First-principles data

compound & symmetry & case & functional & remark & result \\
\hline
Lu$_{2}$OSeF$_{2}$ & #166 & (11$\bar{2}$0) plane strained biaxially by +2% & DFT (r2SCAN) & - & minimum optical phonon frequency ω$_{min}$ at the Γ point (imaginary modes negative) 47.38 cm-1; average high-frequency dielectric constant 4.622; static refractive index n(0) averaged over directions 2.150 \\
HgCd$_{4}$SSe$_{4}$ & #160 & - & hybrid DFT (HSE06) & - & minimum optical phonon frequency ω$_{min}$ at the Γ point (imaginary modes negative) 22.12 cm-1 \\
BiScSeTe$_{2}$ & #166 & - & rVV10 & - & minimum optical phonon frequency ω$_{min}$ at the Γ point (imaginary modes negative) 16.17 cm-1 \\
GaAlN$_{2}$ & #123 & at 6 GPa & PET-OMat-S (machine-learned potential) & - & minimum optical phonon frequency ω$_{min}$ at the Γ point (imaginary modes negative) 226.8 cm-1 \\
FrKF2 & R-3m & - & PET-MAD-S 1.6 (machine-learned potential) & - & minimum optical phonon frequency ω$_{min}$ at the Γ point (imaginary modes negative) 49.41 cm-1 \\
GaBrI$_{2}$ & #2 & at 4 GPa & rVV10 & - & minimum optical phonon frequency ω$_{min}$ at the Γ point (imaginary modes negative) 37.97 cm-1 \\
VGe & P213 & on the lattice of RuGe & hybrid DFT (HSE06) & - & minimum optical phonon frequency ω$_{min}$ at the Γ point (imaginary modes negative) 119.8 cm-1 \\
Sr2CrNbO6 & C2/m & +1% uniaxial strain along [010] & PET-OMat-S+D3(BJ) (machine-learned potential) & not the ground state & minimum optical phonon frequency ω$_{min}$ at the Γ point (imaginary modes negative) 48.33 cm-1 \\
Cs$_{2}$PdBr$_{3}$Cl & #38 & - & AM05 & - & minimum optical phonon frequency ω$_{min}$ at the Γ point (imaginary modes negative) 49.47 cm-1 \\
Fe$_{4}$HfSi$_{3}$ & #123 & - & DFT (r2SCAN) & - & minimum optical phonon frequency ω$_{min}$ at the Γ point (imaginary modes negative) 183.7 cm-1 \\
Cu$_{4}$As & #87 & -1.2% [110] uniaxial strain & PET-OMAD-S (machine-learned potential) & - & minimum optical phonon frequency ω$_{min}$ at the Γ point (imaginary modes negative) 106.9 cm-1 \\
Sc$_{2}$HfAg & #123 & - & DFT-PBEsol & - & minimum optical phonon frequency ω$_{min}$ at the Γ point (imaginary modes negative) 89.58 cm-1; phonon-limited basal-plane resistivity at 300 K 27.87 uOhm cm; c-axis electron-phonon resistivity at 300 K 38.92 uOhm cm; electron-phonon coupling strength λ 0.435; electronic MFP λ$_{e}$ (T = 300 K) 4.342 nm \\